| compound | symmetry | case | method | remark | result |
|---|---|---|---|---|---|
| amorphous InGaZnO4 (cooled at 270 K/ps) | - | O atom (bonded to 2 In and 1 Ga; 3.16 Å from the defect) at interstitial H (charge -1; as H on metal; nearest metals Ga at 1.6 Å, Zn at 3.0 Å, In at 3.0 Å, Zn at 3.1 Å and Ga at 3.2 Å) | r2SCAN meta-GGA | such values missed their lab check; a learned potential made the glass; usually not the lowest form at this charge; includes a lasting rearrangement of the glass | C_Q (e²qQ/h) of ¹⁷O 6.00 MHz; asymmetry parameter of the nuclear quadrupole interaction 0.30 |
| the reaction CHCHCHCHCH* → CHCHCHCCH* + H* on Si-terminated NbSi2(10-12) | - | - | r²SCAN+rVV10//rev-vdW-DF2 | not checked against measurements | reaction energy E_rxn, non-interacting separate adsorbates -0.47 eV |
| alpha-cristobalite SiO₂ (101) surface carrying 4.9 × 10¹⁴ single silanols/cm² | - | band of the C-C stretch of CH bonded to two C and Hf (the higher in wavenumber of 2 such; 2 modes per cell) at the reacting site after the step O-Hf(C5H5)(NMe2)2* → O-HfH(C5H5)(NMe2)* + MeN=CH2 (earlier: HfCp(NMe2)3 binds at O-H and loses NMe2 as HNMe2), supercell cross-section 1.6 nm² | r²SCAN+rVV10 | the product may have lower forms | mean length of the bonds involved in the stretch 1.416 Å; Cartesian IFC between the bonded atoms in the bond direction 29.0 eV/Å²; portion of the band attributable to the stated motion 72 % |
| wurtzite AlN | P63mc | Re on Al's site, charge 0, atom: N with 3 Al at 1.87 to 1.88 Å and 1 Re at 2.01 Å, 2.0 Å from the defect | PBEsol ΔSCF on r²SCAN geometries | such values missed their lab check | N 1s core-electron binding energy shift (ΔCEBE) relative to the pristine lattice 0.16 eV |
| amorphous indium gallium zinc oxide with an atomic ratio of In:Ga:Zn = 3:1:2 | - | In atom (bonded to 6 O at 2.11 to 2.29 Å), melt-quench model no. 6, without defects | HSE06 on r²SCAN geometries | such values missed their lab check, which had only other elements; a learned potential made the glass | QCC C_Q for In-115 -190 MHz |
| model 2 of the polar SiO₂/4H-SiC interfaces | - | C atom (bonded to 4 Si at 1.74 to 1.84 Å; 2.2 Å from the defect's centre; 1.8 Å into the 4H-SiC from the interface at the Si face (0001) of 4H-SiC) at a C dangling bond (backed by three Si, a C adatom over a second-layer C) (charge 0; spin moment 1 μB; 0.4 Å into the amorphous SiO2 from the interface at the Si face (0001) of 4H-SiC) in a stack | PBEsol ΔSCF on HSE06 geometries | atoms' shifts narrowly missed their lab check; one small model of the interface | initial-state contribution to the C 1s core-level shift relative to the mean line position inside defect-free 4H-SiC -1.05 eV; C 1s final-state shift with respect to the mean line in the interior of pristine 4H-SiC 0.09 eV |
| reaction MoOS(g) → MoO(g) + S(g) | - | - | CCSD(T)//ωB97X-D3(BJ) | not checked against measurements; some of this molecule's thresholds have a large triples correction | 0 K bond dissociation energy 4.81 eV |
| cyclo[C(CH₂CH₂)CHCHCHCHCH]* on Ru(10-15) | - | - | rev-vdW-DF2 | - | net charge of the adsorbed species by Bader analysis -0.44 e; adsorption-induced work function shift Δφ for a surface area of 1.35 nm² per adsorbate -0.60 eV; highest harmonic wavenumber of the adsorbate 3089 1/cm |
| monoclinic HfO2 | P21/c | F on O's site next to F on O's site, charge -1, spin 1/2, on the O site with 3 Hf at a mean 2.08 Å and the O site with 3 Hf at a mean 2.08 Å, about C1 symmetry, nucleus: Hf with 5 O at 2.05 to 2.60 Å and 1 F at 2.23 Å, with the most spin | DD-PBE0 on HSE06 geometries | hardly checked against measurements for such a metal; the orbital term is left out, and may be large; the isotropic part lacks core polarization | A_iso(¹⁷⁷Hf) 136 MHz; ¹⁷⁷Hf dipolar HFC A_dip (A∥ = A_iso + 2A_dip) -6.36 MHz |
| a free-standing (001) film of 3 cation layers cut from polar orthorhombic (Pca21) ZrO2 | - | polar axis c, bare, faces named by its polarization as cut | r²SCAN+rVV10 | not checked against measurements; the film left that phase as it relaxed, and what it became depends on the search | cation-plane spacing d(1–2), numbered inwards from the face at the positive end of the polarisation 2.733 Å; cation-plane spacing d(2–3), numbered inwards from the face at the positive end of the polarisation 2.730 Å |
| Si(100)-2×1 saturated with one NH₂ and one H per dimer (NH₂ groups aligned on one side of the row) | - | band of the Mo-N stretch of NH bonded to Mo and Si (mixed with the Si-N stretch of NH bonded to Mo and Si; one mode per cell) at the reacting site after the step N-H* + MoO2Cl2 → N-MoO2Cl* + HCl, supercell cross-section 1.2 nm² | DFT (PBEsol) | the product may have lower forms | harmonic frequency 847 1/cm |
| CH₃NHCCH on Al/Co-terminated CoAl(110) | - | - | rev-vdW-DF2 | - | shortest C–Co bond length between adsorbate and surface 1.91 Å; shortest C–Al bond length between adsorbate and surface 2.11 Å; d_C–H of the adsorbed species 1.10 Å; r(C–C) within the adsorbate 1.39 Å; longest C–N bond in the adsorbed species 1.46 Å; d_N–H of the adsorbed species 1.02 Å |
| uncovered (111) face of rhodium | - | N atom (in C2H6N; bonded to 2 C, and to 2 Rh of the surface) of reacted Sn(NMe2)4 (split into C6H18N3Sn (on Rh) and C2H6N (on Rh)), coverage = 1.01/nm2 | PBEsol ΔSCF on r²SCAN+rVV10 geometries | its lab check passed, but had no case like this; other products may be lower | N 1s binding energy (referenced to the Fermi level, calibrated to one measured line) 398.67 eV |
| the aqueous cleavage of the Si-N bond of Si(SiH3)(NH2)2-NHSiH3 (a cluster model of silicon-rich nitride) by acid hydrolysis with H3O⁺ | - | 3 further explicit waters, etchant at 1 mol/L, an alternative to the lowest path found, associative path | ωB97M-V/C-PCM//B3LYP-D4 | this method missed its lab check; ωB97M-V's Si-N barriers are far below those from measured etch rates | activation free energy at 25 °C (largest rise from the reactants or any earlier minimum) 90.2 kJ/mol |